Computed values

copper(II) sulfide (CuS) (P6_3mc, No. 186), +1.2% biaxial strain in the (0001) plane by AM05 => theoretical energy band gap 0.00 eV
Cu2Mg3 (P-3m1, No. 164) by PBEsol => theoretical energy band gap 0.00 eV